First-principles data

NdOBr(001)/Zn$_2$SnO$_4$(010) [spinel (110)] interface by r2SCAN+rVV10 with HSE06 band edges (remark: 4f levels left out) => valence offset (film less substrate) -1.56 eV, conduction offset (film less substrate) 1.12 eV
Mg substituting for Ga at the TiN(111)/GaN(10-10) interface, at a coverage of 3.03 × 10¹⁴ atoms cm⁻² by HSE06 hybrid DFT (remark: a lone dopant may differ; an idealized interface; the same calculation in r2SCAN failed its lab check on Si and Ge) => electron barrier 1.83 eV, hole barrier 1.37 eV
Pd(111)/ZnO(10−10) by r2SCAN+rVV10 => spacing 2.10 Å
Ga$_2$AsSb(001) with a NbB overlayer by r2SCAN meta-GGA => interface energy 1.77 J/m²